Simulation summary

r²SCAN+rVV10 on rescaled r²SCAN geometries run on Al3Sc in Pm-3m, H bound to the Sc vacancy, H with 4 Al and 1 Sc neighbors, including Sc vacancy formation, chemical potentials from gaseous H2 for H and the pure element for Sc (remark: not checked against measurements) finished: solution energy (without zero-point energy) = 3.08 eV, solution energy (with zero-point energy from r2SCAN) = 3.07 eV
PBEsol on r²SCAN geometries run on Ta4N3 in I4/mmm, Mo at the Ta position, ordered alloy, lowest-energy inequivalent site, rich limits from the pure elements or spontaneous vacancy formation, competing phases ignored (remark: not checked against measurements) finished: solution energy (Ta-rich, Mo from bulk Mo) = 0.73 eV, solution energy (N-rich, Mo from bulk Mo) = -0.28 eV
PBE0-D3(BJ) on r²SCAN+rVV10 geometries run on SiO2 (amorphous, densified), one Kr atom, most stable site in a single supercell, center 2.77 Å from the nearest unperturbed host atom, shortest guest–host distance d(Kr–O) = 2.93 Å (remark: not checked against measurements; the glass is a bond-switching model) finished: solution energy (from the free gas, negative if bound) = 0.32 eV
PBEsol on r²SCAN geometries run on Ti2CN in I41/amd, Ag at the N position, ordered alloy (remark: not checked against measurements) finished: solution energy (against bulk Ag and N2) = 7.78 eV
RPBE on r²SCAN geometries run on WN in Pm-3m, Ru on N's site, rich limits set by the pure elements or spontaneous vacancies, ignoring other compounds (remark: not checked against measurements) finished: solution energy (W-rich, Ru from bulk Ru) = 1.92 eV, solution energy (N-rich, Ru from bulk Ru) = 2.39 eV
PBEsol on r²SCAN geometries run on TiAlN2 in I41/amd, interstitial Co, an ordered alloy (remark: not checked against measurements) finished: solution energy (against bulk Co) = 5.96 eV
RPBE on r²SCAN geometries run on Rh interstitial in a-TiB2, largest-void insertion with ionic relaxation, mean of the per-site values (remark: not checked against measurements; a learned potential made the glass; the glass settled further at some sites) finished: solution energy (against bulk Rh) = -1.03 eV
RPBE on rescaled r²SCAN geometries run on TiSi2 in Fddd, B bound to the Ti vacancy, B adjacent to 4 Si and 2 Ti, including the cost of creating the vacancy, B2H6 as B source with H2 as by-product, elemental reservoir for the removed Ti (remark: not checked against measurements) finished: solution energy (without zero-point energy) = 4.35 eV, solution energy (with zero-point energy from r2SCAN) = 4.03 eV
RPBE on r²SCAN geometries run on Ta2N in P-31m, Ti at the Ta position, Δμi ≤ 0 and vacancy E_f ≥ 0 as the only bounds on the rich limits, no limits from other compounds (remark: not checked against measurements) finished: solution energy (Ta-rich, Ti from bulk Ti) = -0.85 eV, solution energy (N-rich, Ti from bulk Ti) = -2.02 eV
HSE06 on r²SCAN geometries run on an extra Y atom in organosilicate glass (SiCOH) with two methyl groups to three Si, charge +2, Fermi level at mid-gap, mean over cells' lowest sites (remark: not checked against measurements; the glass is a bond-switching model) finished: solution energy (against a free Y atom) = -3.38 eV
DFT (r2SCAN) run on TiN in Fm-3m, Ta at the Ti position, Δμi ≤ 0 and vacancy E_f ≥ 0 as the only bounds on the rich limits, no limits from other compounds (remark: not checked against measurements) finished: solution energy (Ti-rich, Ta from bulk Ta) = 0.81 eV, solution energy (N-rich, Ta from bulk Ta) = -1.41 eV
DFT (r2SCAN) run on ScAl in Pm-3m, O bound to the Al vacancy, O coordination: 1 Al + 4 Sc, incl. E_f(V_Al) vs. elemental Al, O source: H2O, H2 released (remark: not checked against measurements) finished: solution energy (without zero-point energy) = -1.62 eV, solution energy (with zero-point energy) = -1.84 eV
r²SCAN on r²SCAN+rVV10 geometries run on HfSiO4 (amorphous), one triplet O2 molecule, at the minimum-energy site of one simulation cell, centre 2.68 Å from the closest atom of the guest-free glass, closest contact O···O = 2.68 Å (remark: not checked against measurements; a learned potential made the glass; the search can miss sites where the gas takes an electron or reacts) finished: solution energy (from the free gas, negative if bound) = 0.08 eV
PBEsol on r²SCAN geometries run on interstitial Cu in organosilicate glass (SiCOH), CH3/Si = 1/3, charge state q = 0, lowest-energy site per supercell, averaged over supercells (remark: not checked against measurements; the glass is a bond-switching model) finished: solution energy (against bulk Cu) = 3.68 eV, solution energy (against a free Cu atom) = -0.40 eV
DD-PBE0 on r²SCAN geometries run on one Cs interstitial in FSG (SiOF) with 7% F, charge state +1, EF at midgap, averaged over the lowest-energy site of each cell (remark: not checked against measurements; the glass is a bond-switching model) finished: solution energy (against a free Cs atom) = -4.02 eV
PBEsol on r²SCAN geometries run on an extra Ga atom in amorphous Ti37Al27C36, relaxed from the largest voids, mean over sites (remark: not checked against measurements; a learned potential made the glass) finished: solution energy (against bulk Ga) = 0.17 eV